Compound  System  Method  Remark  out-of-plane electric field in the film (negative when opposite to the polarization) [MV/cm]
a shorted capacitor of polar (Pca21) HfO2 (001) between W(110) electrodes  8 cation planes thick, bcc W strained to fit the film, abrupt single-domain model, polarization counted from cubic fluorite, with 1 O added for each outermost cation at its top interface, polarized away from the top interface  RPBE on r2SCAN+rVV10 geometries  not checked against measurements  1.2